formula; space group; method; remark; formation enthalpy [eV/atom]; lab value
HfInSe2; R-3m; PET-OMat-S (machine-learned potential); -; -0.95; -
rock-salt GaAs; -; RPA@r²SCAN; -; -0.04; GaAs (F-43m): formation enthalpy -17 kcal/mol (298 K)
GaBPAs; #25; PET-OMat-S (machine-learned potential); -; -0.08; -
Hf2ZrSnS8; P1; SevenNet-l3i5+D3(BJ) (machine-learned potential); -; -1.37; -
VZnHgGa; I4/mmm; DFT (PBEsol); -; 0.03; -
Zn2HgSeTe2; #156; r2SCAN meta-GGA; -; -0.45; -
In2CuS4; #186; PBEsol+D3(BJ); doubtful: it includes the strain energy of another functional's geometry; -0.46; -
ZrCu; #221; DFT-LDA; doubtful: it includes the strain energy of another functional's geometry; -0.13; -
Ru3WZr2Si3; #38; DFT (PBEsol); -; -0.75; -
GeSc2HfO6; #187; SevenNet-l3i5 (machine-learned potential); -; -2.73; -
Ga3CdCa; #119; HSE06 hybrid DFT; -; -0.35; -
Hg2Na2AsP; #115; DFT (PBEsol); -; -0.19; -
Ni5RuWNb; #25; r2SCAN meta-GGA; -; -0.08; -
AlCd2AgSe4; #121; DFT-LDA; -; -0.55; -
Ni4IrW; #216; MACE-MPA-0 (machine-learned potential); -; -0.10; -
CoCsBr3; #221; PET-OMat-S (machine-learned potential); not the ground state; -0.96; -